DFT results

CuFrO (Cmcm), F atom occupying an O lattice site, 12.5% F; r2SCAN0 (remark: doubtful); total spin moment ms of the cell: 0.000 μB; maximum spin magnetic moment on a single atom: 0.000 μB
HfO2 (P42/nmc), Co atom occupying a Hf lattice site, 12.5% Co; MGGAC (remark: doubtful: the run may have ended in a false, metastable or unconverged electronic or spin state); total spin moment ms of the cell: 0.997 μB; maximum spin magnetic moment on a single atom: 1.346 μB
CsK2CoO2 (I4/mmm), Ba substituting for Cs, 1 in 5; mBEEF (remark: doubtful); total spin moment ms of the cell: 11 μB
hexagonal Rb2GeF6 (P63mc), neutral Rb self-interstitial, 36-atom cell; r2SCAN (remark: doubtful); total spin moment ms of the cell: 0.440 μB; maximum spin magnetic moment on a single atom: 0.159 μB
6H-ZnS, Cr atom occupying a Zn lattice site (site 3 of 3), 1 in 18; PBEsol; total spin moment ms of the cell: 4 μB; maximum spin magnetic moment on a single atom: 3.263 μB
BeO (P42/mnm), As atom occupying a Be lattice site, 1 in 16; PBEsol+SOC; total spin moment ms of the cell: 0.998 μB; maximum spin magnetic moment on a single atom: 0.387 μB; maximum on-site orbital magnetic moment (absolute value): 0.019 μB
PtMn3 (Pm-3m), Li atom occupying a Mn lattice site, 1 in 24; r2SCAN (remark: doubtful: the cells may be in different spin or electronic states, so their differences needn't come from the stated change); total spin moment ms of the cell: 81.27 μB
MgTiF6 (R-3), Sb substituting for Ti, 1 in 4; r2SCAN; total spin moment ms of the cell: 1 μB; maximum spin magnetic moment on a single atom: 0.246 μB
AlGaInP3 (Pm), Ge atom occupying a Ga lattice site (site 1 of 2), 1 in 4; PBEsol (remark: doubtful); total spin moment ms of the cell: 0.258 μB; maximum spin magnetic moment on a single atom: 0.039 μB
AlGa3P2As2 (Cmm2), neutral Al-on-As antisite defect, 32-atom cell; r2SCAN (remark: doubtful: the moment doesn't fit the electron count, so bands are partly filled on this k-mesh); total spin moment ms of the cell: 0.889 μB; maximum spin magnetic moment on a single atom: 0.136 μB
AgCoMo6 (Pm-3), Pt atom occupying an Ag lattice site, 1 in 4; HSE12s (remark: doubtful); total spin moment ms of the cell: 12.13 μB
YGaAl2N4 (Pm), Pb substituting for Ga, 1 in 4; LDA; total spin moment ms of the cell: 0.925 μB; maximum spin magnetic moment on a single atom: 0.147 μB
MnCN2 (R-3m), S atom occupying a N lattice site, 1 in 16; HSE06 (remark: doubtful); total spin moment ms of the cell: 0.000 μB; maximum spin magnetic moment on a single atom: 4.519 μB
beta-TaBiO4, Hf atom occupying a Bi lattice site (site 2 of 2), 1 in 4; r2SCAN; total spin moment ms of the cell: 1 μB; maximum spin magnetic moment on a single atom: 0.165 μB
MnScF5 (C2/c), neutral F self-interstitial, 28-atom cell; PBEsol; total spin moment ms of the cell: 19 μB; maximum spin magnetic moment on a single atom: 4.070 μB
hexagonal perovskite Nb4Ba5O15, Na atom occupying a Ba lattice site (site 3 of 3), 1 in 5; HLE17; total spin moment ms of the cell: 1.008 μB; maximum spin magnetic moment on a single atom: 0.174 μB